Computed values

At the rev-vdW-DF2 level, the band of the Si-O stretch of OH bonded to Si (one mode per cell) at the reacting site before the step O-H* + MoO2Cl2 → O-MoO2Cl* + HCl on (OH + H)/Si(100)-(2×1) with one pair on every dimer and all pairs oriented alike along the row (1.2 nm² cell) shows a harmonic vibrational frequency of 776 cm^-1.
According to rev-vdW-DF2, the band of the Hf-N stretch of N bonded to two C and Hf (mixed with the rock of CH3 bonded to N; one mode per cell) at the reacting site after the step O-Hf(C5H5)(NMe2)2* → O-HfH(C5H5)(NMe2)* + MeN=CH2 (earlier: HfCp(NMe2)3 binds at O-H and loses NMe2 as HNMe2) on Q³ α-cristobalite SiO2(101) surface (4.9 SiOH nm⁻²) (1.6 nm² cell) (remark: such values missed their lab check in r2SCAN+rVV10; the product may have lower forms) has a harmonic vibrational frequency of 528 cm^-1.